| formula | space group | functional | density of states within about 0.4 eV of the Fermi level [states/eV per atom] |
|---|---|---|---|
| Y6AlGaN2 | Fm-3m | HSE12+SOC | 0.321 |